Computed values

baddeleyite-type HfO2, complex formed by a substitutional F impurity at the O site and a vacant O site, on O bonded to 4 Hf at 2.20 Å on average and O bonded to 3 Hf at 2.08 Å on average, magnetization 1 μB per cell at charge +2 and 0 μB per cell at charge +1, not the lowest-energy form at charge +2
functional: r2SCAN
remark: the pair isn't bound at some charges
configuration-coordinate difference ΔQ between the q = +2 and q = +1 equilibrium geometries: 2.84 amu^½ Å
largest single-atom relaxation between charge states +2 and +1: 0.10 Å

aqueous conversion of [Cu(C3H2O4)(OH)]²⁻ (T-shaped, singlet, ligand bound by 2 carboxyl O) to [Cu(C3H2O4)(OH)]²⁻ (linear, singlet, ligand bound by 1 carboxyl O), ligand, in any protonation state: malonate
functional: ωB97M-V/SMD//B3LYP-D4 with no outer waters
remark: not checked against measurements
ΔG⦵ at 25 °C: -10.1 kJ mol⁻¹

α-cristobalite SiO2(101) with 4.9 single Si-OH groups per nm², reaction O-Sn(NMe2)3* + OH → O-Sn(NMe2)2(OH)* + NMe2 (ligand's substitution by a radical; following O-H* + Sn(NMe2)4 → O-Sn(NMe2)3* + HNMe2; the grafted Sn is bonded to one O of the surface), slab model with a 1.63 nm² lateral cell
functional: transition-state theory on r²SCAN+rVV10
remark: not checked against measurements; an electron probably moves on adsorption; the products lie above the transition state; the saddle may be that of another motion; the surface has already gained unpaired spins
log10(k/s⁻¹) from the adsorbed state at 100 °C: 8.2
log10(k/s⁻¹) from the adsorbed state at 200 °C: 9.1
log10(k/s⁻¹) from the adsorbed state at 300 °C: 9.7
log10(k/s⁻¹) from the adsorbed state at 400 °C: 10.2

the aqueous cleavage of the Nb-N bond of NbO(OH)2-NHNbO(OH)2 (a cluster model of the oxidised surface of a nitride of Nb) by F⁻, 3 further explicit waters, etchant at 1 mol/L, a path on which the metal first binds the new group
functional: ωB97M-V/SMD//B3LYP-D4
remark: this method missed its lab check; the vibrations don't confirm a saddle; the metal has fewer neighbors than in many solids, so may react far more easily than its film; the metal may hold too few waters; ωB97M-V's barriers on metals are below measured ones; forms with a further bridge, which can be much lower, were left out
Gibbs free energy barrier at 25 °C (largest rise from the reactants or any preceding minimum): 53.5 kJ mol⁻¹
common logarithm of the transition-state theory (TST) rate per bond per second in 1 molar etchant at 25 °C: 3.4

bixbyite In2O3, complex formed by a substitutional Mg impurity at the In site and a substitutional Si impurity at the In site, charge 0, on the In site with 6 O at 2.13 to 2.23 Å, atom: O with 1 Si at 1.66 Å and 2 In at 2.36 Å, 1.7 Å from the defect
functional: HSE06 ΔSCF on r²SCAN geometries
remark: such values missed their lab check
E_B(O 1s) − E_B(O 1s, perfect crystal): 0.19 eV

bond-breaking step that turns adsorbed NH2CH2CH2NH2 into adsorbed NH2CH2CH2NH plus hydrogen adatom on Al/Ni-terminated NiAl(110)
functional: rev-vdW-DF2
remark: not checked against measurements
ΔE_rxn (species adsorbed separately): -0.06 eV

hexagonal wurtzite Al0.67Sc0.33N(0001) slab between the Ti-terminated (111) surfaces of two TiN electrodes shorted together, 8 cation planes thick, ordered alloy with zigzag chains of the rarer cation, rock-salt TiN strained to fit the film, abrupt single-domain model, with 2/3 N added for each outermost cation at its top interface, at the top electrode
functional: RPBE on r²SCAN+rVV10 geometries
remark: the same calculation in r2SCAN+rVV10 missed its lab check; the electrode is strained by up to 5.6%; an electrode reconstructed; includes any change in the interface's bonding
Φ_n(P away from electrode) − Φ_n(P toward electrode): 0.14 eV

the gas-phase ion-pair formation e⁻ + InBr3(SMe2) → InBr2(SMe2)⁺ + Br⁻ + e⁻
functional: r²SCAN-D4//ωB97X-D3(BJ)
remark: not checked against measurements
thermodynamic energy threshold E_thr at 0 K: 6.77 eV